DFT results

[r²SCAN] Re diffusion along a Σ9 symmetric tilt grain boundary in bcc Mo with (114) boundary plane and [1-10] tilt axis (remark: this method missed its lab check): E_seg relative to the most stable bulk Mo site (negative = bound) = -0.56 eV